Computed values

formula	symmetry	case	lab value	functional	remark	result
NbSiC2	R3m, no. 160	neutral Si on the C site (next to 3 Nb and 1 Si), 28-site supercell, all Δμ = 0 relative to the elemental phases	-	PET-OMAD-S (machine-learned potential)	-	energy of formation 1.9 eV
MoSn2	P6222, no. 180	-	-	HSEsol	doubtful: the step to a band edge, which was taken from another method's bands, may not hold here	calculated electronic band gap 0.8 eV
WMo2	P-3m1	(10-10) surface, 11.5 Å film	-	PBEsol	-	work function 4.1 eV
MnPd2	Pnma, no. 62	neutral Pd vacancy (site 1 of 2), 24 atoms/cell	-	r2SCAN	-	average nearest-neighbor outward relaxation at the defect site -0.035 Å; greatest distance moved by any host atom 0.107 Å
Ru3Rh	Pmmn, no. 59	-	-	PBE	-	DOS within ~0.2 eV of E_F 1.013 states/eV per atom
TiAg	P4/nmm	(100) surface, 5.7 Å film	-	LDA	-	DOS within ~0.2 eV of E_F 1.097 states/eV per atom
HfTiV2O8	Pm, no. 6	-	-	LAK	-	calculated electronic band gap 0.0 eV
LiO4Cl	Cmcm, no. 63	-	-	SevenNet-0 (machine-learned potential)	-	highest Gamma-point phonon wavenumber of the calculated cell 1069 cm⁻¹
Mg8As4BrCl3	R-3m, no. 166	-	-	SevenNet-0 (machine-learned potential)	-	E_form -1.0 eV per atom
BSb	F-43m	neutral Sb vacancy, 32-atom cell, B-rich	-	r2SCAN	-	energy of formation 6.1 eV
layered hexagonal AlN (11-20) surface	-	6.6 Å slab	AlN (P63mc): ionisation energy 9.5 eV (air-exposed epitaxial film, unchanged after sputter and anneal, synchrotron ARUPS)	PBE	-	IP 5.0 eV
rock-salt NaCl	Fm-3m	(110) surface, 21.8 Å film	NaCl (Fm-3m): electron affinity 0.5 eV (single crystal, from Ag vacuum threshold minus Ag contact barrier, internal photoemission threshold)	PBE+D4	-	EA 1.9 eV